Computed values

| Crystal | Space group | Case | Functional | Remark | Atomic volume [Å³ per atom] |
|---|---|---|---|---|---|
| MgCd4Te5 | R3m | +1.5% uniaxial strain along [1-100] | SG4 | - | 34.2 |
| Zr2RuSi2 | Immm, #71 | - | r²SCAN | - | 16.7 |
| Hf4N2AsSb | P-6m2 | - | PBEsol | - | 15.7 |
| MgHfIrGa | F-43m | - | MACE-MPA-0+D3(BJ) (machine-learned potential) | - | 16.0 |
| Ba3MgO4 | Cmmm, #65 | - | PBEsol+D3 | - | 18.1 |
| In3AlSb4 | Pmm2 | - | r2SCANh | - | 33.3 |
| Cu2Te | P6_3/mmc, #194 | - | HSE06 | - | 19.9 |
| CdIrZn2 | I-4m2, #119 | - | PBEsol | - | 14.9 |
| InGa3As4 | R3m | - | PET-MAD-S 1.6 (machine-learned potential) | - | 24.2 |
| Al2TeSe4 | I4/m | -1% biaxial strain in the (001) plane | PET-MAD-S 1.6 (machine-learned potential) | - | 26.5 |
| Ta4WN5 | P-6m2, #187 | - | HISS | - | 10.4 |
| cubic YOH | F-43m, #216 | - | HSE06 | - | 12.2 |
| Hf4Ta4Se3S | I4mm, #107 | - | vdW-DF3-opt2 | - | 19.1 |
| Pd4CuIn | P3m1, #156 | - | SevenNet-0 (machine-learned potential) | - | 15.9 |
| Ca2SiF8 | C2/m, #12 | - | r²SCAN | - | 12.3 |
| CsAuH2 | R-3m, #166 | - | PBEsol | doubtful: it relaxed to a cell whose proportions differ from the given one's by over 8% | 27.4 |
| TiVMoCo | F-43m, #216 | - | PBEsol | - | 13.2 |
| Nb2CrMn | Fm-3m, #225 | -1% uniaxial strain along [001] | HISS | - | 14.2 |
| GaAl2P3 | P3m1 | -2.4% biaxial strain in the (0001) plane | r²SCAN | - | 19.7 |
| FrCs3I4 | Cmmm | - | r²SCAN | - | 59.9 |
| NbPt | P4/mmm, #123 | - | LDA | - | 15.5 |
| Ce2Fe3CoP4 | C222, #21 | - | r²SCAN | - | 14.8 |
| Mn5S2Te3 | R3m, #160 | - | r²SCAN | not the ground state | 28.1 |
| AsSeBr | P2_1/m, #11 | - | r2SCAN+D3(BJ) | - | 26.6 |